Computed values

Calculations on RhRb3H6 [Fm-3m, cubic] with DFT (r2SCAN) yield a density of 3.693 g/cm³, a mean distance to the nearest neighbour of 2.057 Å, a lattice constant a of 8.694 Å and a mean distance from the Rh site to its 6 nearest neighbours of 1.665 Å. With DFT-PBEsol, we obtain for UKF6 [R-3, rhombohedral] a shear modulus (Hill average) of 5.84 GPa, a Young's modulus (Hill average) of 15.00 GPa, an elastic constant C11 of 27.50 GPa, an elastic constant C12 of 13.00 GPa, an elastic constant C13 of 3.24 GPa and an elastic constant C33 of 17.13 GPa. With DFT (r2SCAN), we obtain for CdCa2SeO6 [Fm-3m, cubic] (remark: doubtful) a hole mass (harmonic mean over directions) of 1.249 m_e. Calculations on Au7PdCu [P-31c, trigonal] with DFT (r2SCAN) yield a density of states within about 0.4 eV of the Fermi level of 0.314 states/eV per atom.